Computed values

Within r2SCAN+D4, the cadmium bromide Cd3Br2 in Fddd is found to have a density of 5.20 g/cm³ and an energy above competing phases of 181 meV/atom. The (01-12) surface of magnesium tungsten oxide Mg3WO6 in R-3 was studied in r2SCAN+U, where its ionization energy equals 6.22 eV.